Computed values

Within B3LYP-D4/C-PCM with 12 explicit outer waters, [Pt(C2H7NO)(H2O)2]2+ in water (square planar, singlet, ligand bound by 1 alcohol OH and 1 amine N, protonated at coordinated alcohol O; ligand, in any protonation state: ethanolamine) is found to have an average Pt–N(amine) bond length of 2.033 angstrom, a mean bond length from Pt to the ligand's alcohol OH of 2.045 Å, an average Pt–OH₂ bond length of 2.060 angstrom, a count of donated hydrogen bonds to outer-sphere water of 7 and a H-bond count with outer waters (solute as acceptor) of 1.